We ran RPBE at r2SCAN's lattice on an Al_Si center in quartz (SiO₂) [No. 154] (charge -1, C2 symmetry, atom: the defect's Al, with 4 O as neighbours) and found that its Einstein wavenumber ν̃_E in the stiffest direction with the remaining atoms held fixed is 559 cm^-1.